Relaxed structures from a DFT study of SiH2I adsorbed on Si-terminated TaSi2(10-12) precovered with 7.9 Br per nm²

They can include metastable forms and reference structures, such as a clean host or a free molecule. Learned potentials proposed many of the starting structures, and made any amorphous part.

A slab (Br12H2ISi61Ta27), relaxed in rev-vdW-DF2 with the first 45 atoms held:
103
Lattice="14.3049 0 0 -4.6427 10.6756 0 0 0 25" pbc="T T F"
Si 10.787 1.638 6
Si 6.519 2.264 6.038
Si -0.298 5.197 6
Si 9.74 5.822 6.038
Si 2.923 8.755 6
Si -1.344 9.381 6.038
Si 13.721 0.529 6.488
Si 2.636 4.087 6.488
Si 5.857 7.646 6.488
Ta 8.317 0.564 6.88
Si 4.068 1.101 6.86
Ta 11.538 4.123 6.88
Si 7.289 4.66 6.86
Ta 0.454 7.681 6.88
Si 10.509 8.218 6.86
Ta 0.257 3.004 7.31
Ta 3.478 6.563 7.31
Ta 6.698 10.121 7.31
Ta 1.67 0.107 7.74
Ta 4.891 3.665 7.74
Ta 8.112 7.224 7.74
Si 9.069 3.049 7.759
Si -2.015 6.607 7.759
Si 1.205 10.166 7.759
Si 12.182 1.921 8.132
Si 1.098 5.48 8.132
Si 4.319 9.038 8.132
Si 6.761 2.045 8.581
Si 2.493 2.671 8.62
Si 9.981 5.604 8.581
Si 5.714 6.229 8.62
Si -1.103 9.162 8.581
Si 8.935 9.788 8.62
Si 9.695 0.936 9.069
Si -1.389 4.494 9.069
Si 1.831 8.053 9.069
Si 0.042 1.508 9.442
Si 3.263 5.067 9.442
Si 6.483 8.625 9.442
Ta 4.291 0.971 9.461
Ta 7.512 4.53 9.461
Ta 10.733 8.088 9.461
Ta 10.536 3.411 9.891
Ta -0.548 6.97 9.891
Ta 2.672 10.528 9.891
Ta 4.077 7.606 10.233
Ta 11.959 0.499 10.318
Ta 0.866 4.08 10.301
Si 8.279 7.028 10.304
Si -2.821 10.556 10.319
Si 5.079 3.469 10.353
Si 8.16 2.311 10.688
Si 11.4 5.874 10.674
Si 0.296 9.444 10.679
Si 12.78 3.098 11.143
Si 5.958 6.027 11.105
Si 2.678 2.451 11.212
Si 1.681 6.62 11.309
Si 9.117 9.551 11.269
Si 4.903 10.18 11.273
Si 8.904 4.908 11.686
Si 5.688 1.371 11.769
Si -2.224 8.468 11.774
Ta 0.286 1.432 11.953
Ta 6.721 8.469 11.955
Si 10.309 1.886 12.064
Ta 3.568 5.005 12.062
Si -0.748 5.534 12.146
Si 2.417 9.061 12.134
Ta 3.324 0.218 12.381
Ta 9.77 7.298 12.405
Ta 6.497 3.867 12.555
Ta 11.171 4.388 12.791
Si 4.326 7.889 12.796
Ta 0.03 8.038 12.799
Si 12.291 0.825 12.905
Ta 7.945 0.871 12.869
Si 0.861 3.922 12.935
Si 4.122 2.756 13.159
Si 7.438 6.294 13.171
Si -3.684 9.882 13.244
Si 8.835 3.199 13.459
Si -2.243 6.712 13.675
Si 0.944 10.308 13.706
Si -1.187 2.916 13.831
Si 5.162 5.987 13.935
Si 2.34 5.077 14.333
Br 7.101 9.746 14.324
Br 2.889 1.525 14.737
Br 1.514 7.238 14.893
Br 8.81 6.908 14.999
Br 5.956 3.104 15.118
Br 8.729 0.391 15.197
Br 10.1 3.826 15.284
Br -3.707 9.733 15.545
Br -0.886 2.422 16.038
Si -1.566 6.798 15.977
Br 0.831 10.316 16.013
H -0.642 5.632 16.081
Br 5.173 6.586 16.113
H -0.919 8.076 16.366
Br 2.373 4.34 16.462
I 11.101 6.402 17.807

A slab (Br12H2ISi61Ta27), relaxed in rev-vdW-DF2 with the first 45 atoms held:
103
Lattice="14.3049 0 0 -4.6427 10.6756 0 0 0 25" pbc="T T F"
Si 10.787 1.638 6
Si 6.519 2.264 6.038
Si -0.298 5.197 6
Si 9.74 5.822 6.038
Si 2.923 8.755 6
Si -1.344 9.381 6.038
Si 13.721 0.529 6.488
Si 2.636 4.087 6.488
Si 5.857 7.646 6.488
Ta 8.317 0.564 6.88
Si 4.068 1.101 6.86
Ta 11.538 4.123 6.88
Si 7.289 4.66 6.86
Ta 0.454 7.681 6.88
Si 10.509 8.218 6.86
Ta 0.257 3.004 7.31
Ta 3.478 6.563 7.31
Ta 6.698 10.121 7.31
Ta 1.67 0.107 7.74
Ta 4.891 3.665 7.74
Ta 8.112 7.224 7.74
Si 9.069 3.049 7.759
Si -2.015 6.607 7.759
Si 1.205 10.166 7.759
Si 12.182 1.921 8.132
Si 1.098 5.48 8.132
Si 4.319 9.038 8.132
Si 6.761 2.045 8.581
Si 2.493 2.671 8.62
Si 9.981 5.604 8.581
Si 5.714 6.229 8.62
Si -1.103 9.162 8.581
Si 8.935 9.788 8.62
Si 9.695 0.936 9.069
Si -1.389 4.494 9.069
Si 1.831 8.053 9.069
Si 0.042 1.508 9.442
Si 3.263 5.067 9.442
Si 6.483 8.625 9.442
Ta 4.291 0.971 9.461
Ta 7.512 4.53 9.461
Ta 10.733 8.088 9.461
Ta 10.536 3.411 9.891
Ta -0.548 6.97 9.891
Ta 2.672 10.528 9.891
Ta 11.961 0.505 10.303
Si 5.061 3.475 10.349
Ta 0.869 4.063 10.254
Ta 4.097 7.635 10.323
Si -2.81 10.584 10.323
Si 8.269 7 10.355
Si 8.172 2.312 10.711
Si 11.389 5.854 10.675
Si 0.262 9.448 10.676
Si 4.937 10.244 11.121
Si 2.721 2.449 11.239
Si 1.709 6.623 11.188
Si 9.157 9.534 11.206
Si 12.759 3.068 11.278
Si 5.856 6.012 11.348
Si 8.871 4.877 11.697
Si -2.193 8.479 11.691
Si 5.654 1.363 11.769
Ta 6.762 8.577 11.949
Ta 0.269 1.407 11.999
Ta 3.432 4.929 11.994
Si 2.368 8.975 12.01
Si 10.374 1.946 12.137
Si -0.703 5.372 12.108
Ta 3.296 0.216 12.462
Ta 6.575 3.734 12.497
Ta 9.72 7.311 12.548
Ta 7.958 0.741 12.79
Si 1.083 3.817 12.828
Ta 11.108 4.479 12.825
Ta 0.053 7.943 12.776
Si 12.088 0.428 12.918
Si 4.445 8.406 12.947
Si -3.668 9.931 13.102
Si 4.151 2.821 13.272
Si 7.324 6.376 13.309
Si -2.193 6.766 13.392
Si 0.935 10.212 13.513
Si 8.872 3.005 13.721
Si 1.327 5.929 13.854
Si 5.455 10.34 13.972
Si -0.657 1.745 14.309
Br 3.855 6.389 14.286
H 2.756 0.135 14.358
Br 9.822 5.693 14.846
Br 9.535 8.902 14.846
Si 3.071 1.627 14.928
Br 12.401 3.596 15.008
Br 5.92 3.632 15.069
H 1.728 2.199 15.176
Br 6.908 0.248 15.262
Br -1.256 7.764 15.272
Br 6.848 6.792 15.55
Br 9.151 2.742 16.006
Br 1.258 5.204 16.07
Br 5.788 10.03 16.185
Br -0.39 1.066 16.46
I 3.856 1.017 17.182

A slab (Br12H2ISi61Ta27), relaxed in rev-vdW-DF2 with the first 45 atoms held:
103
Lattice="14.3049 0 0 -4.6427 10.6756 0 0 0 25" pbc="T T F"
Si 10.787 1.638 6
Si 6.519 2.264 6.038
Si -0.298 5.197 6
Si 9.74 5.822 6.038
Si 2.923 8.755 6
Si -1.344 9.381 6.038
Si 13.721 0.529 6.488
Si 2.636 4.087 6.488
Si 5.857 7.646 6.488
Ta 8.317 0.564 6.88
Si 4.068 1.101 6.86
Ta 11.538 4.123 6.88
Si 7.289 4.66 6.86
Ta 0.454 7.681 6.88
Si 10.509 8.218 6.86
Ta 0.257 3.004 7.31
Ta 3.478 6.563 7.31
Ta 6.698 10.121 7.31
Ta 1.67 0.107 7.74
Ta 4.891 3.665 7.74
Ta 8.112 7.224 7.74
Si 9.069 3.049 7.759
Si -2.015 6.607 7.759
Si 1.205 10.166 7.759
Si 12.182 1.921 8.132
Si 1.098 5.48 8.132
Si 4.319 9.038 8.132
Si 6.761 2.045 8.581
Si 2.493 2.671 8.62
Si 9.981 5.604 8.581
Si 5.714 6.229 8.62
Si -1.103 9.162 8.581
Si 8.935 9.788 8.62
Si 9.695 0.936 9.069
Si -1.389 4.494 9.069
Si 1.831 8.053 9.069
Si 0.042 1.508 9.442
Si 3.263 5.067 9.442
Si 6.483 8.625 9.442
Ta 4.291 0.971 9.461
Ta 7.512 4.53 9.461
Ta 10.733 8.088 9.461
Ta 10.536 3.411 9.891
Ta -0.548 6.97 9.891
Ta 2.672 10.528 9.891
Ta 11.939 0.493 10.234
Si 5.046 3.46 10.319
Ta 0.869 4.066 10.321
Si 8.299 7.023 10.348
Ta 4.093 7.637 10.3
Si -2.812 10.583 10.293
Si 8.16 2.312 10.692
Si 11.378 5.86 10.683
Si 0.325 9.423 10.69
Si 9.182 9.591 11.103
Si 5.907 6.01 11.219
Si 1.693 6.663 11.155
Si 2.665 2.464 11.269
Si 12.761 3.074 11.277
Si 4.907 10.192 11.323
Si 5.674 1.359 11.707
Si -2.165 8.448 11.703
Si 8.903 4.923 11.762
Ta 0.275 1.356 11.959
Ta 3.508 5.002 11.954
Si 10.263 1.953 12.137
Si -0.818 5.479 12.11
Ta 6.797 8.554 12.061
Si 2.565 9.085 12.151
Ta 3.31 0.209 12.361
Ta 6.538 3.779 12.396
Ta 9.727 7.425 12.528
Si 12.177 0.765 12.788
Ta 0.117 7.954 12.831
Ta 7.891 0.912 12.87
Si 1.192 4.428 12.924
Ta 11.145 4.443 12.873
Si 4.161 7.482 12.932
Si 4.141 2.765 13.247
Si 7.36 6.307 13.177
Si -3.626 9.851 13.155
Si 0.927 10.267 13.46
Si -2.283 6.807 13.576
Si 8.803 3.197 13.755
Si 2.097 6.526 13.825
Si 8.421 9.558 13.922
Br 0.596 2.625 14.302
Si 5.649 8.625 14.361
Br 6.081 5.063 14.738
H 0.122 8.159 14.834
Br 9.555 0.101 14.922
Br -2.155 10.402 14.981
Br 9.153 6.613 15.078
Br 11.898 3.865 15.201
Br 6.384 0.647 15.305
Si -0.958 7.117 15.413
Br 3.787 2.898 15.523
H -0.212 5.876 15.706
Br 8.685 3.212 16.075
Br 2.527 6.287 16.059
Br 8.488 10.144 16.106
Br 5.748 7.878 16.482
I -1.58 8.004 17.617

A slab (Br12H2ISi61Ta27), relaxed in rev-vdW-DF2 with the first 45 atoms held:
103
Lattice="14.3049 0 0 -4.6427 10.6756 0 0 0 25" pbc="T T F"
Si 10.787 1.638 6
Si 6.519 2.264 6.038
Si -0.298 5.197 6
Si 9.74 5.822 6.038
Si 2.923 8.755 6
Si -1.344 9.381 6.038
Si 13.721 0.529 6.488
Si 2.636 4.087 6.488
Si 5.857 7.646 6.488
Ta 8.317 0.564 6.88
Si 4.068 1.101 6.86
Ta 11.538 4.123 6.88
Si 7.289 4.66 6.86
Ta 0.454 7.681 6.88
Si 10.509 8.218 6.86
Ta 0.257 3.004 7.31
Ta 3.478 6.563 7.31
Ta 6.698 10.121 7.31
Ta 1.67 0.107 7.74
Ta 4.891 3.665 7.74
Ta 8.112 7.224 7.74
Si 9.069 3.049 7.759
Si -2.015 6.607 7.759
Si 1.205 10.166 7.759
Si 12.182 1.921 8.132
Si 1.098 5.48 8.132
Si 4.319 9.038 8.132
Si 6.761 2.045 8.581
Si 2.493 2.671 8.62
Si 9.981 5.604 8.581
Si 5.714 6.229 8.62
Si -1.103 9.162 8.581
Si 8.935 9.788 8.62
Si 9.695 0.936 9.069
Si -1.389 4.494 9.069
Si 1.831 8.053 9.069
Si 0.042 1.508 9.442
Si 3.263 5.067 9.442
Si 6.483 8.625 9.442
Ta 4.291 0.971 9.461
Ta 7.512 4.53 9.461
Ta 10.733 8.088 9.461
Ta 10.536 3.411 9.891
Ta -0.548 6.97 9.891
Ta 2.672 10.528 9.891
Ta 11.94 0.52 10.27
Si 5.051 3.432 10.311
Ta 0.853 4.08 10.288
Si 8.259 7.009 10.303
Ta 4.094 7.636 10.349
Si -2.777 10.573 10.335
Si 8.182 2.293 10.716
Si 11.345 5.891 10.672
Si 0.29 9.433 10.683
Si 2.67 2.418 11.132
Si 12.821 3.115 11.154
Si 1.722 6.685 11.211
Si 9.149 9.583 11.197
Si 4.921 10.224 11.153
Si 5.868 5.996 11.293
Si 8.88 4.93 11.717
Si 5.728 1.297 11.78
Si -2.247 8.487 11.805
Ta 6.774 8.55 11.93
Ta 0.281 1.444 12.008
Ta 3.464 4.885 11.995
Si -0.882 5.472 12.049
Si 10.427 1.898 12.175
Si 2.411 9.058 12.151
Ta 6.517 3.748 12.414
Ta 9.732 7.363 12.376
Ta 3.372 0.201 12.464
Si 12.263 0.366 12.832
Ta 11.129 4.409 12.779
Ta 0.025 7.974 12.801
Ta 8.047 0.815 12.937
Si 4.48 8.172 12.993
Si 1.142 5.342 13.129
Si 4.128 2.667 13.163
Si -3.72 9.977 13.202
Si 7.391 6.32 13.262
Si 8.805 3.209 13.484
Si 12.885 2.695 13.726
Si 1.669 3.075 13.655
Si -2.295 6.696 13.68
Si 1.033 10.243 13.781
Si 5.596 10.171 13.855
Br 4.064 6.229 14.295
Br 9.381 8.707 14.769
Br 5.56 3.224 14.979
Br 0.93 6.825 15.036
Br -2.049 10.55 15.057
Br 10 4.115 15.241
Br 8.123 1.138 15.54
Br 7.266 6.269 15.557
Br 12.959 2.075 15.925
Br 1.974 3.309 15.926
Br -2.29 6.838 15.98
Br 6.172 9.713 15.992
Si 0.931 10.009 16.212
H -0.187 9.072 16.501
H 5.31 0.646 16.868
I 2.738 8.866 17.491

A slab (Br12Si60Ta27), relaxed in rev-vdW-DF2 with the first 45 atoms held:
99
Lattice="14.3049 0 0 -4.6427 10.6756 0 0 0 25" pbc="T T F"
Si 10.787 1.638 6
Si 6.519 2.264 6.038
Si -0.298 5.197 6
Si 9.74 5.822 6.038
Si 2.923 8.755 6
Si -1.344 9.381 6.038
Si 13.721 0.529 6.488
Si 2.636 4.087 6.488
Si 5.857 7.646 6.488
Ta 8.317 0.564 6.88
Si 4.068 1.101 6.86
Ta 11.538 4.123 6.88
Si 7.289 4.66 6.86
Ta 0.454 7.681 6.88
Si 10.509 8.218 6.86
Ta 0.257 3.004 7.31
Ta 3.478 6.563 7.31
Ta 6.698 10.121 7.31
Ta 1.67 0.107 7.74
Ta 4.891 3.665 7.74
Ta 8.112 7.224 7.74
Si 9.069 3.049 7.759
Si -2.015 6.607 7.759
Si 1.205 10.166 7.759
Si 12.182 1.921 8.132
Si 1.098 5.48 8.132
Si 4.319 9.038 8.132
Si 6.761 2.045 8.581
Si 2.493 2.671 8.62
Si 9.981 5.604 8.581
Si 5.714 6.229 8.62
Si -1.103 9.162 8.581
Si 8.935 9.788 8.62
Si 9.695 0.936 9.069
Si -1.389 4.494 9.069
Si 1.831 8.053 9.069
Si 0.042 1.508 9.442
Si 3.263 5.067 9.442
Si 6.483 8.625 9.442
Ta 4.291 0.971 9.461
Ta 7.512 4.53 9.461
Ta 10.733 8.088 9.461
Ta 10.536 3.411 9.891
Ta -0.548 6.97 9.891
Ta 2.672 10.528 9.891
Ta 4.079 7.607 10.233
Ta 11.959 0.5 10.321
Ta 0.862 4.079 10.299
Si 8.275 7.03 10.305
Si -2.82 10.559 10.319
Si 5.079 3.467 10.36
Si 8.158 2.313 10.696
Si 11.401 5.886 10.685
Si 0.297 9.434 10.675
Si 5.957 6.025 11.113
Si 2.68 2.443 11.214
Si 12.776 3.104 11.152
Si 1.687 6.635 11.328
Si 9.112 9.556 11.284
Si 4.899 10.182 11.276
Si 8.911 4.91 11.696
Si -2.24 8.455 11.735
Si 5.682 1.36 11.787
Ta 0.286 1.429 11.959
Ta 6.715 8.47 11.962
Si 10.31 1.898 12.067
Ta 3.561 5.008 12.075
Si -0.729 5.519 12.112
Si 2.4 9.056 12.182
Ta 3.325 0.204 12.383
Ta 9.772 7.302 12.395
Ta 6.502 3.866 12.562
Ta 11.192 4.41 12.822
Si 4.31 7.868 12.797
Ta -0.012 8.013 12.797
Si 12.289 0.847 12.917
Ta 7.944 0.878 12.879
Si 0.892 3.914 12.921
Si 4.119 2.758 13.167
Si 7.441 6.296 13.188
Si -3.668 9.862 13.254
Si 8.836 3.211 13.475
Si -2.194 6.797 13.624
Si 0.922 10.275 13.736
Si -1.162 2.942 13.839
Si 5.158 5.983 13.948
Br 7.092 9.753 14.324
Si 2.324 5.096 14.354
Br 2.898 1.505 14.733
Br 8.838 6.913 15.023
Br 1.214 7.071 15.014
Br 5.952 3.093 15.122
Br 8.723 0.397 15.205
Br 10.129 3.819 15.303
Br -3.715 9.744 15.553
Br -0.84 2.468 16.046
Br 0.826 10.262 16.037
Br 5.166 6.598 16.119
Br 2.444 4.292 16.46
